Computed values

crystal  space group  system  functional  net moment [μB/atom]
VWO4  Pmn2_1  -  r2SCAN+rVV10  0.36
Al2Pt3Ni3  Fmmm  -  WC  0.15
CrCoAs2(100) slab  Pmn2_1  6.9 Å thin film  DFT (PBEsol)  0.57
GaCo4Sc5(110) slab  P4/mmm  8.8 Å thin film  HSE06 hybrid DFT  0.21